{"formula": "Ni3V2", "sg": "Cmcm", "case": "(001) slab, 8.2 Å film", "xc": "PBEsol+DMFT", "maximum dynamically screened moment of a d shell in the paramagnetic state [μB]": 0.955, "highest instantaneous on-site magnetic moment of the d electrons [μB]": 2.195, "quasiparticle mass enhancement factor m*/m_b": 1.678}
{"formula": "PtCu3", "sg": "Pm-3m", "case": "Cr substituting for Pt, 1 in 8", "xc": "PBEsol+DMFT", "maximum dynamically screened moment of a d shell in the paramagnetic state [μB]": 4.238, "highest instantaneous on-site magnetic moment of the d electrons [μB]": 4.332}
{"formula": "Co4Zn4Pt", "sg": "Cm", "xc": "PBEsol+DMFT", "maximum dynamically screened moment of a d shell in the paramagnetic state [μB]": 0.811, "highest instantaneous on-site magnetic moment of the d electrons [μB]": 1.553, "quasiparticle mass enhancement factor m*/m_b": 2.415}
{"formula": "NiLaO3", "sg": "C2/c", "xc": "PBEsol+DMFT", "maximum dynamically screened moment of a d shell in the paramagnetic state [μB]": 0.533, "highest instantaneous on-site magnetic moment of the d electrons [μB]": 1.337, "quasiparticle mass enhancement factor m*/m_b": 2.581}
{"formula": "VMoSe4", "sg": "Pmma", "xc": "PBEsol+DMFT", "maximum dynamically screened moment of a d shell in the paramagnetic state [μB]": 0.455, "highest instantaneous on-site magnetic moment of the d electrons [μB]": 1.877}
{"formula": "Fe3Co5", "sg": "P3m1", "xc": "PBEsol+DMFT", "maximum dynamically screened moment of a d shell in the paramagnetic state [μB]": 1.649, "highest instantaneous on-site magnetic moment of the d electrons [μB]": 2.341}
{"formula": "Cu6AgCo", "sg": "P4/mmm", "xc": "PBEsol+DMFT", "maximum dynamically screened moment of a d shell in the paramagnetic state [μB]": 1.175, "highest instantaneous on-site magnetic moment of the d electrons [μB]": 1.649}
{"formula": "AlCoAg2F7", "sg": "Imma", "case": "neutral vacancy on the fluorine sublattice (V_F) (next to 1 Al), 44-atom cell", "xc": "PBEsol+DMFT", "maximum dynamically screened moment of a d shell in the paramagnetic state [μB]": 2.933, "highest instantaneous on-site magnetic moment of the d electrons [μB]": 2.944}